DFT results

compound, case, theory, remark, initial-state contribution to the In 1s binding energy shift from the average over In atoms in the defect-free film [eV], change in the atom's initial-state In 1s binding energy on introducing the defect [eV]
amorphous In-Zn oxide (In:Zn = 1:1), "In atom (bonded to 6 O; 3.78 Å from the defect) at interstitial H (charge -1; as H on metal; nearest metals In at 2.0 Å, In at 2.0 Å, Zn at 2.8 Å, In at 2.9 Å and In at 3.8 Å)", r2SCAN, "not checked against measurements; a learned potential made the glass; usually not the lowest form at this charge; without the cell's charged background, about 0.2 eV higher per unit of positive charge; with the core hole its sign may differ", -0.21, 0.00